Task: estimate the r2SCAN + transition-state theory with r2SCAN vibrations result for Al$_3$V (vanadium trialuminide) [I4/mmm] (0.2 at% Al above stoichiometry, D0_22 (tI8) polymorph) (remark: this method missed its lab check on diffusion in compounds; uses lower magnetic states in which it wasn't relaxed; a lower path may exist).
Answer: Arrhenius activation energy of the basal-plane mass-transport diffusion coefficient of V (not the tracer coefficient) at 300 °C 3.77 eV, common logarithm of the basal-plane net-transport diffusivity (not the tracer value) of vanadium in cm²/s at 100 °C -52.7, common logarithm of the basal-plane net-transport diffusivity (not the tracer value) of vanadium in cm²/s at 300 °C -34.9, common logarithm of the basal-plane net-transport diffusivity (not the tracer value) of vanadium in cm²/s at 400 °C -30.0, D$_0$ of V for net transport (not tracer), ⟂ c 0.02 cm²/s and ΔV* for V diffusion ⊥ c (net transport, not tracer) 0.47 atomic volumes

Task: estimate the RPBE + transition-state theory with r2SCAN vibrations result for VSi$_2$ (vanadium disilicide) [P6$_2$22] (off-stoichiometric, +0.2 at.% Si) (remark: the same calculation in r2SCAN missed its lab check on diffusion in compounds; leaves out a mechanism that could be faster; a lower path may exist).
Answer: Arrhenius activation energy of the basal-plane mass-transport diffusion coefficient of V (not the tracer coefficient) at 300 °C 4.30 eV, common logarithm of the basal-plane net-transport diffusivity (not the tracer value) of vanadium in cm²/s at 100 °C -61.4, common logarithm of the basal-plane net-transport diffusivity (not the tracer value) of vanadium in cm²/s at 300 °C -41.4 and common logarithm of the basal-plane net-transport diffusivity (not the tracer value) of vanadium in cm²/s at 400 °C -35.7